First-principles data

diamond cubic Si (Fd-3m), Ge on Si's site next to interstitial Cl, charge +1, atom: Cl with 2 Si at 2.14 Å, part of the defect by PBEsol ΔSCF on r2SCAN geometries (remark: such values missed their lab check, which had only other elements; one k-point can split like atoms by about 0.3 eV) => Cl 2p BE shift referenced to the Cl_i defect with charge +1 -0.01 eV
tungstenite (S2W) (P6_3/mmc), vacancy–Cl complex (V_S–Cl_S), 2H polytype, at the measured lattice, charge +1, atom: Cl with 3 W at 2.43 Å, part of the defect by PBEsol ΔSCF on r2SCAN geometries (remark: such values missed their lab check, which had only other elements) => Cl 2p core-level shift with respect to Cl_S in the +1 charge state 0.02 eV
monoclinic O2Zr (P2_1/c), O–Cl complex (O_i–Cl_O), charge -1, on the O site with 3 Zr at 2.05 to 2.16 Å, atom: Cl with 4 Zr at 2.47 to 2.84 Å and 10 O at 2.53 to 3.05 Å, part of the defect by r2SCAN ΔSCF (remark: such values missed their lab check, which had only other elements) => Cl 2p core-level shift with respect to Cl_O in the +1 charge state -0.64 eV, initial-state Cl 2p binding-energy shift with respect to the Cl_O defect with charge +1 -0.54 eV, Cl 2p XPS shift due to final-state effects (referenced to chlorine substituting for oxygen in the +1 charge state) -0.10 eV
2H-Se2W (P6_3/mmc), P–Cl complex (P_Se–Cl_Se), 2H polytype, at the measured lattice, charge 0, atom: Cl with 3 W at 2.47 Å, part of the defect by r2SCAN ΔSCF (remark: such values missed their lab check, which had only other elements) => Cl 2p core-level shift with respect to Cl_Se in the +1 charge state -0.47 eV, initial-state Cl 2p binding-energy shift with respect to the Cl_Se defect with charge +1 -0.47 eV, Cl 2p XPS shift due to final-state effects (referenced to chlorine substituting for selenium in the +1 charge state) 0.00 eV
w-AlN, Cl substituting for N, charge 0, atom: Cl with 4 Al at 2.12 to 2.36 Å and 3 N at 2.73 Å, part of the defect by r2SCAN ΔSCF (remark: such values missed their lab check, which had only other elements) => Cl 2p core-level shift with respect to Cl_N in the +2 charge state -2.63 eV, initial-state Cl 2p binding-energy shift with respect to the Cl_N defect with charge +2 -2.41 eV, Cl 2p XPS shift due to final-state effects (referenced to chlorine substituting for nitrogen in the +2 charge state) -0.22 eV
2H-MoS2 (P6_3/mmc), O–Cl complex (O_S–Cl_S), 2H polytype, at the measured lattice, charge +1, atom: Cl with 3 Mo at 2.48 Å, 1 O at 2.74 Å and 6 S at 3.18 Å, part of the defect by r2SCAN ΔSCF (remark: such values missed their lab check, which had only other elements) => Cl 2p core-level shift with respect to Cl_S in the +1 charge state -0.13 eV, initial-state Cl 2p binding-energy shift with respect to the Cl_S defect with charge +1 -0.13 eV, Cl 2p XPS shift due to final-state effects (referenced to chlorine substituting for sulfur in the +1 charge state) 0.00 eV
4H-CSi (P6_3mc), F–Cl complex (F_i–Cl_C), 4H polytype, charge +2, on the C site with 4 Si at 1.89 Å, atom: Cl with 4 Si at 2.13 to 2.51 Å and 1 F at 2.25 Å, part of the defect by PBEsol ΔSCF on r2SCAN geometries (remark: such values missed their lab check, which had only other elements) => Cl 2p core-level shift with respect to Cl_C in the +3 charge state -1.11 eV
sapphire (Al2O3), Ge–Cl complex (Ge_Al–Cl_O), charge 0, atom: Cl with 3 Al at 2.13 to 2.24 Å, 1 Ge at 2.46 Å and 5 O at 2.70 to 2.74 Å, part of the defect by r2SCAN ΔSCF (remark: such values missed their lab check, which had only other elements) => Cl 2p core-level shift with respect to Cl_O in the +1 charge state -1.03 eV, initial-state Cl 2p binding-energy shift with respect to the Cl_O defect with charge +1 -0.81 eV, Cl 2p XPS shift due to final-state effects (referenced to chlorine substituting for oxygen in the +1 charge state) -0.22 eV